Calculated properties

Rh3AuZn4 (Pmmm), Ni substituting for Zn (next to 4 Au and 4 Rh), 1 in 16 | r2SCAN meta-GGA | substitutional energy: 1.29 eV
Ni2YGeP (I4mm, #107), neutral Ge vacancy defect, supercell size: 25 atoms | v2-sregTM | density of states N(E) averaged over approximately EF ± 0.4 eV: 0.607 states/eV per atom
SnGe5 (C2221), B substituting for Ge (site 2 of 4), 1 in 20 | HSE06 hybrid DFT (remark: doubtful: it includes the strain energy of another functional's geometry) | substitutional energy: 1.23 eV
MgSnFeF6 (magnesium tin iron fluoride) (C2, #5), (100) facet, 5.3 Å thick | GGA-PBEsol | ionization energy: 4.09 eV